DFT results

## tetragonal CoPt5 [P4/mmm]
PBEsol results
longitudinal wave speed c_L in a polycrystal: 4.418 km s⁻¹
aggregate shear-wave velocity V_S: 2.071 km s⁻¹
Debye temperature from elastic wave velocities: 285.7 K

## trigonal NbPt4S6Se4 [P3m1], +1.6% [11-20] uniaxial strain
r²SCAN+rVV10 results
a-axis lattice constant: 3.584 Å
lattice parameter c: 27.01 Å
density: 7.561 g/cm^3
mean distance to the closest neighbouring atom: 2.450 Å
minimum first-shell distance around S: 2.393 Å
maximum first-shell S–neighbour separation r_max: 2.515 Å

## Hg2Cd4S3Se3 [P3m1]
HSE06 results
formation energy: -0.57 eV/atom

## Hf2ZrTi3Sn3 [Amm2]
r2SCAN results
a-axis lattice constant: 3.847 Å
cell length b: 12.93 Å
lattice parameter c: 7.441 Å
density: 8.507 g/cm^3
mean distance to the closest neighbouring atom: 2.819 Å